Simulation summary

Crystal; System; Functional; Remark; Result
non-crystalline In2O3; "In atom (bonded to 6 O; 2.97 Å from the defect) at interstitial H (charge -1; as a hydroxyl; nearest metals In at 2.6 Å, In at 2.7 Å, In at 3.0 Å, In at 3.2 Å and In at 3.2 Å)"; r2SCAN; "such values missed their lab check, which had only other elements; a learned potential made the glass; it may ionize in a larger cell; metals trap two of the electrons, and in HSE06 such forms are almost never as stable as charge +1; includes a lasting rearrangement of the glass; the sign means little, as η is near 1"; "C_Q (e²qQ/h) of ¹¹⁵In 206 MHz; ηQ 0.93"
amorphous indium gallium zinc oxide with an atomic ratio of In:Ga:Zn = 1:3:6; In atom (bonded to 5 O at 2.05 to 2.35 Å), undefected host, quenched structure no. 1; r²SCAN with semicore states; "such values missed their lab check, which had only other elements; a learned potential made the glass"; C_Q (e²qQ/h) of ¹¹⁵In 259 MHz
a-InGaZnO4 obtained at a quenching rate of 3 K ps⁻¹; "In atom (bonded to 5 O; 2.78 Å from the defect) at interstitial H (charge +1; as a hydroxyl; nearest metals Zn at 2.4 Å, Zn at 2.5 Å, In at 2.6 Å, In at 2.8 Å and Ga at 3.3 Å)"; HSE06 on r²SCAN geometries; "such values missed their lab check, which had only other elements; a learned potential made the glass"; C_Q (e²qQ/h) of ¹¹⁵In 331 MHz
amorphous In-Ga-Zn oxide (In:Ga:Zn = 4:1:1); "In atom (bonded to 5 O; to 6 O without the defect; 2.77 Å from the defect) at an O vacancy (charge +2; the missing O was bonded to 3 In and 1 Ga; nearest metals Ga at 1.6 Å, In at 2.1 Å, In at 2.5 Å, In at 2.8 Å and In at 3.3 Å)"; HSE06 on r²SCAN geometries; "such values missed their lab check, which had only other elements; a learned potential made the glass"; C_Q (e²qQ/h) of ¹¹⁵In -131 MHz